Task: estimate the r²SCAN result for a Ga atom (bonded to 4 O; 2.58 Å from the defect) at an O vacancy (charge 0; the missing O was bonded to 3 Ga; nearest metals Ga at 1.2 Å, Ga at 1.7 Å, Ga at 2.6 Å, Ga at 3.1 Å and Ga at 3.1 Å) in amorphous Ga-Zn oxide (Ga:Zn = 5:1) (remark: such values missed their lab check; a learned potential made the glass; includes a lasting rearrangement of the glass).
Answer: quadrupole coupling C_Q of ⁷¹Ga -25.3 MHz and field-gradient asymmetry η 0.43

Q: What does LAK on r²SCAN geometries give for a Ga atom (bonded to 5 O; to 4 O without the defect; 3.34 Å from the defect) at an O vacancy (charge +2; the missing O was bonded to 3 Ga; nearest metals Ga at 1.8 Å, Ga at 2.0 Å, Ga at 2.3 Å, Ga at 2.5 Å and Ga at 3.2 Å) in amorphous In-Ga oxide (In:Ga = 1:5) (remark: such values missed their lab check; a learned potential made the glass; includes a lasting rearrangement of the glass)?
A: The quadrupole coupling C_Q of ⁷¹Ga is 25.6 MHz.

Task: estimate the LAK on r²SCAN geometries result for a Ga atom (bonded to 5 O; 2.30 Å from the defect) at interstitial H (charge +1; as a hydroxyl; nearest metals Zn at 2.3 Å, Ga at 2.3 Å, Zn at 2.8 Å, Ga at 2.9 Å and Ga at 3.0 Å) in amorphous In-Ga-Zn oxide (In:Ga:Zn = 1:3:2) (remark: such values missed their lab check; a learned potential made the glass; includes a lasting rearrangement of the glass).
Answer: quadrupole coupling C_Q of ⁷¹Ga -23.5 MHz

Task: estimate the LAK on r²SCAN geometries result for a Ga atom (bonded to 5 O; 3.38 Å from the defect) at an O vacancy holding two H (charge 0; as two H on metals; the missing O was bonded to 1 In, 2 Ga and 1 Zn; nearest metals Ga at 2.0 Å, Ga at 2.2 Å, In at 2.3 Å, Zn at 2.8 Å and Ga at 3.4 Å) in amorphous InGaZnO_x (In/Ga/Zn molar ratio 2/3/1) (remark: such values missed their lab check; a learned potential made the glass).
Answer: quadrupole coupling C_Q of ⁷¹Ga 11.1 MHz

Task: estimate the LAK on r²SCAN geometries result for a Ga atom (bonded to 4 O; 2.63 Å from the defect) at interstitial H (charge -1; as H on metal; nearest metals Ga at 1.7 Å, Zn at 1.7 Å, Ga at 2.6 Å, Zn at 2.9 Å and Zn at 3.3 Å) in a-GaZnO (Ga:Zn = 1:2) (remark: such values missed their lab check; a learned potential made the glass; usually not the lowest form at this charge).
Answer: quadrupole coupling C_Q of ⁷¹Ga 10.5 MHz

Q: What does LAK on r²SCAN geometries give for a Ga atom (bonded to 4 O; 3.66 Å from the defect) at an O vacancy (charge 0; the missing O was bonded to 2 Ga; nearest metals Ga at 1.6 Å, Ga at 1.7 Å, Ga at 2.6 Å, In at 3.3 Å and In at 3.5 Å) in amorphous In-Ga oxide (In:Ga = 1:2) (remark: such values missed their lab check; a learned potential made the glass; the sign means little, as η is near 1)?
A: The quadrupole coupling C_Q of ⁷¹Ga is 13.4 MHz.

Task: estimate the HSE06 on r²SCAN geometries result for a Ga atom (bonded to 5 O at 1.86 to 2.03 Å) in amorphous InGaZnO_x (In/Ga/Zn molar ratio 1/2/1) (defect-free, quenched sample 7) (remark: such values missed their lab check; a learned potential made the glass).
Answer: quadrupole coupling C_Q of ⁷¹Ga -15.5 MHz

Q: What does LAK on r²SCAN geometries give for a Ga atom (bonded to 5 O; 3.48 Å from the defect) at interstitial H (charge -1; as H on metal; nearest metals Ga at 1.5 Å, Zn at 2.8 Å, Zn at 2.9 Å, Ga at 3.1 Å and Ga at 3.2 Å) in a-GaZnO (Ga:Zn = 1:1) (remark: such values missed their lab check; a learned potential made the glass; usually not the lowest form at this charge)?
A: The quadrupole coupling C_Q of ⁷¹Ga is -3.9 MHz.

Task: estimate the r²SCAN result for a Ga atom (bonded to 4 O; 3.93 Å from the defect) at an O vacancy holding one H (charge -1; as H on metal; the missing O was bonded to 3 In and 1 Zn; nearest metals Zn at 2.1 Å, In at 2.3 Å, In at 2.5 Å, In at 2.5 Å and In at 2.8 Å) in underdense amorphous InGaZnO4 of density 5.53 g/cm³ (remark: such values missed their lab check; a learned potential made the glass; it may ionize in a larger cell; metals trap two of the electrons, and in HSE06 such forms are almost never as stable as charge +1; the sign means little, as η is near 1).
Answer: quadrupole coupling C_Q of ⁷¹Ga -8.7 MHz and field-gradient asymmetry η 0.94

Task: estimate the HSE06 on r²SCAN geometries result for a Ga atom (bonded to 4 O; 3.16 Å from the defect) at two interstitial H from a split H2 (charge 0; as one H on metal and a hydroxyl; the metals nearest to either H are Zn at 1.6 Å, In at 2.7 Å, In at 2.8 Å, Zn at 2.8 Å and In at 3.1 Å) in amorphous In-Ga-Zn oxide (In:Ga:Zn = 2:1:2) (remark: such values missed their lab check; a learned potential made the glass; the sign means little, as η is near 1).
Answer: quadrupole coupling C_Q of ⁷¹Ga -18.9 MHz

Task: estimate the HSE06 on r²SCAN geometries result for a Ga atom (bonded to 5 O at 1.85 to 2.00 Å) in amorphous InGaZnO_x (In/Ga/Zn molar ratio 3/1/1) (defect-free, quenched sample 7) (remark: such values missed their lab check; a learned potential made the glass).
Answer: quadrupole coupling C_Q of ⁷¹Ga -25.5 MHz

Task: estimate the LAK on r²SCAN geometries result for a Ga atom (bonded to 4 O; 3.21 Å from the defect) at an O vacancy holding two H (charge 0; as two H on metals; the missing O was bonded to 2 Ga and 1 Zn; nearest metals Ga at 1.7 Å, Ga at 1.9 Å, Zn at 2.0 Å, Zn at 3.0 Å and Ga at 3.1 Å) in amorphous Ga-Zn oxide (Ga:Zn = 2:1) (remark: such values missed their lab check; a learned potential made the glass).
Answer: quadrupole coupling C_Q of ⁷¹Ga -12.6 MHz